{"compound": "a free-standing (001) film of 6 cation layers cut from monoclinic (P21/c) Hf0.5Zr0.5O2", "system": "Hf and Zr in alternate planes, with 2 NH3 taken up on each face per 27 Å² cell", "method": "r2SCAN+rVV10", "remark": "not checked against measurements; sensitive to the arrangement of H; the k-mesh can miss a band edge", "electron affinity (from the bulk band edge, face with the higher vacuum level) [eV]": 0.37, "electron affinity (from the bulk band edge, face with the lower vacuum level) [eV]": 0.19}
{"compound": "free-standing (110) slab of polar orthorhombic (Pca21) HfO2 with 6 cation layers", "system": "c as the polar axis, unpassivated", "method": "r2SCAN+rVV10", "remark": "not checked against measurements; the k-mesh can miss a band edge", "electron affinity (from the bulk band edge, mean of both faces) [eV]": 1.24}
{"compound": "freestanding ZrO2 membrane with (-101) faces and 8 cation layers, derived from the monoclinic P21/c polymorph", "system": "in-plane lattice constants optimized, areas taken before relaxation, unpassivated", "method": "one-shot HSE06 on r2SCAN+rVV10 orbitals and geometries", "remark": "not checked against measurements; the k-mesh can miss a band edge", "electron affinity (from the bulk band edge, mean of both faces) [eV]": 2.25}
{"compound": "a free-standing (001) film of 3 cation layers cut from brookite (Pbca) TiO2", "system": "indexed on a 9.2 × 5.4 × 5.1 Å cell, bare", "method": "one-shot HSE06 on r2SCAN+rVV10 orbitals and geometries", "remark": "not checked against measurements; it may have no barrier to the lower form; one-shot gaps come out too wide in this compound; only metastable; the k-mesh can miss a band edge", "electron affinity (mean of both faces) [eV]": 3.72, "theoretical band gap (counting any surface states) [eV]": 3.9}
{"compound": "freestanding 6-cation-layer (100) slab cleaved from bulk C2/m β-Ga2O3", "system": "orientation referred to a 12.2 Å × 3.0 Å × 5.8 Å cell, 2×1 periodic cell, after adsorption of 1 NH3 per 35 Å² on each face", "method": "r2SCAN+rVV10", "remark": "not checked against measurements; sensitive to the arrangement of H; the k-mesh can miss a band edge", "electron affinity (from the bulk band edge, mean of both faces) [eV]": 1.75}